double perovskite La2MgPtO6 by r²SCAN → rms vibrational amplitude of Pt in the a direction at 298 K 0.053 Å, root-mean-square displacement of platinum atoms along b at 298 K 0.052 Å, root-mean-square displacement of platinum along the c axis at 298 K 0.053 Å, rms vibrational amplitude of O in the a direction at 298 K 0.082 Å, root-mean-square displacement of oxygen atoms along b at 298 K 0.086 Å, root-mean-square displacement of oxygen along the c axis at 298 K 0.084 Å
ZrPN3 in C2/c, at 300 K by r²SCAN → lattice thermal conductivity along the a axis within a single 100 nm grain 4.1 W m-1 K-1, b-axis κph within one 100 nm crystallite 3.8 W m-1 K-1, intragranular κ_lat along the c axis (grain size 100 nm) 7.6 W m-1 K-1